r²SCAN predicts that Sr$_2$Au$_2$Al$_3$ in C2/m, monoclinic (remark: metallic, and in good metals electrons carry most of the heat) has a bulk-to-shear modulus ratio of 1.92, a P-wave velocity V$_P$ of 4.01 km s⁻¹, a transverse elastic wave velocity v$_t$ of 2.23 km s⁻¹, a Debye sound velocity v$_D$ of 2.48 km s⁻¹, a θ$_{Debye}$ of 258 K and a glass limit of κ$_{lat}$ of 0.58 W/m-K.
r²SCAN predicts that Sr$_2$IrZn$_6$ in P$\bar{3}$m1, trigonal (remark: metallic, and in good metals electrons carry most of the heat) has a bulk-to-shear modulus ratio of 2.24, a P-wave velocity V$_P$ of 3.51 km s⁻¹, a transverse elastic wave velocity v$_t$ of 1.86 km s⁻¹, a Debye sound velocity v$_D$ of 2.07 km s⁻¹, a θ$_{Debye}$ of 230 K and a glass limit of κ$_{lat}$ of 0.56 W/m-K.
r²SCAN+U predicts that Ni$_2$Ge$_3$O$_8$ in C2/m, monoclinic has a bulk-to-shear modulus ratio of 2.11, a P-wave velocity V$_P$ of 6.90 km s⁻¹, a transverse elastic wave velocity v$_t$ of 3.72 km s⁻¹, a Debye sound velocity v$_D$ of 4.15 km s⁻¹, a θ$_{Debye}$ of 570 K and a glass limit of κ$_{lat}$ of 1.7 W/m-K.
r²SCAN predicts that WFe6Al5 in Cmmm (remark: metallic, and in good metals electrons carry most of the heat) has a bulk-to-shear modulus ratio of 1.22, a P-wave velocity V$_P$ of 5.88 km s⁻¹, a transverse elastic wave velocity v$_t$ of 3.68 km s⁻¹, a Debye sound velocity v$_D$ of 4.06 km s⁻¹, a θ$_{Debye}$ of 525 K and a glass limit of κ$_{lat}$ of 1.4 W/m-K.
r²SCAN predicts that CuBS$_2$ in I$\bar{4}$2d, tetragonal has a bulk-to-shear modulus ratio of 1.77, a P-wave velocity V$_P$ of 7.26 km s⁻¹, a transverse elastic wave velocity v$_t$ of 4.12 km s⁻¹, a Debye sound velocity v$_D$ of 4.58 km s⁻¹, a θ$_{Debye}$ of 565 K and a glass limit of κ$_{lat}$ of 1.5 W/m-K.
r²SCAN gives LiNb$_3$Cl$_8$ in Cmce, orthorhombic a bulk-to-shear modulus ratio of 1.81, a P-wave velocity V$_P$ of 3.59 km s⁻¹, a transverse elastic wave velocity v$_t$ of 2.03 km s⁻¹, a Debye sound velocity v$_D$ of 2.26 km s⁻¹, a θ$_{Debye}$ of 233 K and a glass limit of κ$_{lat}$ of 0.51 W/m-K.
r²SCAN+rVV10 gives BaPdAgSb$_2$ in P4/nmm, tetragonal (remark: metallic, and in good metals electrons carry most of the heat) a bulk-to-shear modulus ratio of 2.39, a P-wave velocity V$_P$ of 3.77 km s⁻¹, a transverse elastic wave velocity v$_t$ of 1.95 km s⁻¹, a Debye sound velocity v$_D$ of 2.19 km s⁻¹, a θ$_{Debye}$ of 222 K and a glass limit of κ$_{lat}$ of 0.50 W/m-K.
r²SCAN+rVV10 gives Cu$_3$TiTe$_3$Se in R3m, rhombohedral (remark: metallic, and in good metals electrons carry most of the heat) a bulk-to-shear modulus ratio of 2.81, a P-wave velocity V$_P$ of 2.93 km s⁻¹, a transverse elastic wave velocity v$_t$ of 1.44 km s⁻¹, a Debye sound velocity v$_D$ of 1.62 km s⁻¹, a θ$_{Debye}$ of 166 K and a glass limit of κ$_{lat}$ of 0.39 W/m-K.
r²SCAN predicts that wurtzite-derived zinc silicon nitride has a bulk-to-shear modulus ratio of 1.69, a P-wave velocity V$_P$ of 8.84 km s⁻¹, a transverse elastic wave velocity v$_t$ of 5.09 km s⁻¹, a Debye sound velocity v$_D$ of 5.65 km s⁻¹, a θ$_{Debye}$ of 773 K and a glass limit of κ$_{lat}$ of 2.2 W/m-K.
r²SCAN+U predicts that Al$_2$Ti$_7$O$_{15}$ in P$\bar{1}$, triclinic (remark: metallic, and in good metals electrons carry most of the heat) has a bulk-to-shear modulus ratio of 2.25, a P-wave velocity V$_P$ of 9.05 km s⁻¹, a transverse elastic wave velocity v$_t$ of 4.78 km s⁻¹, a Debye sound velocity v$_D$ of 5.35 km s⁻¹, a θ$_{Debye}$ of 726 K and a glass limit of κ$_{lat}$ of 2.2 W/m-K.
r²SCAN gives MgAuF$_6$ in R$\bar{3}$, rhombohedral a bulk-to-shear modulus ratio of 1.35, a P-wave velocity V$_P$ of 3.52 km s⁻¹, a transverse elastic wave velocity v$_t$ of 2.15 km s⁻¹, a Debye sound velocity v$_D$ of 2.37 km s⁻¹, a θ$_{Debye}$ of 303 K and a glass limit of κ$_{lat}$ of 0.80 W/m-K.
r²SCAN predicts that Ba$_2$Mg$_{12}$Ge$_7$ in P$\bar{3}$, trigonal has a bulk-to-shear modulus ratio of 1.24, a P-wave velocity V$_P$ of 5.28 km s⁻¹, a transverse elastic wave velocity v$_t$ of 3.29 km s⁻¹, a Debye sound velocity v$_D$ of 3.63 km s⁻¹, a θ$_{Debye}$ of 382 K and a glass limit of κ$_{lat}$ of 0.83 W/m-K.
r²SCAN predicts that Ti10AuSb5 in I422 (remark: metallic, and in good metals electrons carry most of the heat) has a bulk-to-shear modulus ratio of 1.94, a P-wave velocity V$_P$ of 5.50 km s⁻¹, a transverse elastic wave velocity v$_t$ of 3.04 km s⁻¹, a Debye sound velocity v$_D$ of 3.39 km s⁻¹, a θ$_{Debye}$ of 382 K and a glass limit of κ$_{lat}$ of 0.93 W/m-K.
r²SCAN predicts that MoPt$_9$In$_2$ in P4/mmm, tetragonal (remark: metallic, and in good metals electrons carry most of the heat) has a bulk-to-shear modulus ratio of 2.88, a P-wave velocity V$_P$ of 4.34 km s⁻¹, a transverse elastic wave velocity v$_t$ of 2.12 km s⁻¹, a Debye sound velocity v$_D$ of 2.38 km s⁻¹, a θ$_{Debye}$ of 281 K and a glass limit of κ$_{lat}$ of 0.75 W/m-K.
r²SCAN+rVV10 gives diantimony trisulfide in R$\bar{3}$m, rhombohedral a bulk-to-shear modulus ratio of 1.64, a P-wave velocity V$_P$ of 3.80 km s⁻¹, a transverse elastic wave velocity v$_t$ of 2.20 km s⁻¹, a Debye sound velocity v$_D$ of 2.44 km s⁻¹, a θ$_{Debye}$ of 251 K and a glass limit of κ$_{lat}$ of 0.54 W/m-K. When Sb2S3 (phase not stated) is measured, the Debye temperature is 310 K (80 K).
r²SCAN+rVV10 predicts that Y$_4$GeTe$_2$Se in P2/m, monoclinic (remark: metallic, and in good metals electrons carry most of the heat) has a bulk-to-shear modulus ratio of 1.60, a P-wave velocity V$_P$ of 4.70 km s⁻¹, a transverse elastic wave velocity v$_t$ of 2.74 km s⁻¹, a Debye sound velocity v$_D$ of 3.04 km s⁻¹, a θ$_{Debye}$ of 303 K and a glass limit of κ$_{lat}$ of 0.63 W/m-K.